* gaseous GaHMe2, name: hydridodimethylgallium: r2SCAN-D4//ωB97X-D3(BJ) (remark: this method's mean absolute error is over its lab check's limit) vertical ionization energy 9.59 eV
* gaseous Ge(OMe)4, name: tetramethoxygermane: r2SCAN-D4//ωB97X-D3(BJ) (remark: not checked against measurements) vertical ionization energy 9.31 eV, adiabatic ionization energy 9.14 eV, adiabatic electron affinity (EA_a) 0.22 eV, vertical detachment energy (VDE) of the anion 1.95 eV